Formula & Space group & experiment & Theory & ρ(300 K) [uOhm cm] \\
\hline
half-Heusler MgNiBi & F-43m & - & r²SCAN & 10.0 \\
Ga2Li3 & R-3m, no. 166 & - & r²SCAN & 12.4 \\
Ti2SiC MAX phase & - & - & r²SCAN & 17.6 \\
ordered TlTa0.5Nb0.5Se2 & P-6m2, no. 187 & - & GGA-PBEsol & 149.8 \\
CdPtSr & P-62m, no. 189 & - & r²SCAN & 14.4 \\
AlTa2C MAX phase & - & resistivity = 25.6 μΩ cm (ceramic) & r²SCAN & 13.3 \\
InNi2Y2 & Cmmm, no. 65 & - & r²SCAN & 17.7 \\
PtIrLu2 & Fm-3m, no. 225 & - & r²SCAN & 6.2 \\
cuprostibite (Cu2Sb) & - & - & GGA-PBEsol & 9.1 \\
CdZr3N & Pm-3m, no. 221 & - & GGA-PBEsol & 45.0 \\
Ag2YLa & Fm-3m, no. 225 & - & r²SCAN & 29.2 \\
cubic Laves phase Pt2Ca & - & - & r²SCAN & 24.8 \\
YZnGa & P63mc & - & GGA-PBEsol & 18.1 \\
SnAu4Sb3 & Imm2, no. 44 & - & GGA-PBEsol & 24.2 \\
Ag2MgLi & Fm-3m, no. 225 & - & r²SCAN & 6.0 \\
CaMg2 & Fd-3m & - & r²SCAN & 9.3 \\